Simulation summary

| compound | symmetry | case | theory | remark | ΔE_sub [eV] |
|---|---|---|---|---|---|
| SnGe4Se2Te3 | R3m | Bi substituting for Se (site 1 of 2), 1 in 8 | PET-MAD-S 1.6 (machine-learned potential) | - | 1.18 |
| ε-InSe | - | substitutional strontium impurity at the indium site (Sr_In) (site 2 of 2), 1-in-16 replacement | rVV10 | - | -0.63 |
| V3Te2 | I4/mmm | substitutional phosphorus impurity at the tellurium site (P_Te), 1-in-10 replacement | rVV10 | - | -0.52 |
| SbAsTe3 | C2/m | Si substituting for Sb, 1 in 6 | HSE06+D3(BJ) | doubtful: it includes the strain energy of another functional's geometry | 0.60 |
| LaCoGa6 | P4/mmm | In substituting for Ga (next to 2 Co and 3 Ga), 1 in 24 | DFT (LDA) | doubtful: it includes the strain energy of another functional's geometry | 0.48 |
| MgPd7Te2 | Fmmm | S substituting for Te, 1 in 6 | SevenNet-0 (machine-learned potential) | - | 0.38 |
| CaTiSb2 | R-3m | substitutional gallium impurity at the titanium site (Ga_Ti), 1-in-7 replacement | BEEF-vdW | doubtful: it includes the strain energy of another functional's geometry | 1.49 |
| Au4In5Sn3 | Cm | substitutional cadmium impurity at the indium site (Cd_In) (site 3 of 5), 1-in-15 replacement | DFT-PBEsol | - | 0.00 |
| La2Pt4Al3Si | P-4m2 | substitutional gold impurity at the platinum site (Au_Pt) (site 1 of 3), 1-in-16 replacement | WC | doubtful: it includes the strain energy of another functional's geometry | 0.81 |
| Cu3N | Pm-3m | substitutional germanium impurity at the nitrogen site (Ge_N), 1-in-8 replacement | r2SCAN+rVV10 | doubtful | 1.44 |
| Cu2GeS3 | Imm2 | substitutional oxygen impurity at the sulfur site (O_S) (next to 2 Cu and 2 Ge), 1-in-15 replacement | DFT (r2SCAN) | - | -0.80 |
| ScAlO3 perovskite | Pnma | Pb substituting for Sc, 1 in 8 | DFT-PBEsol | - | 7.87 |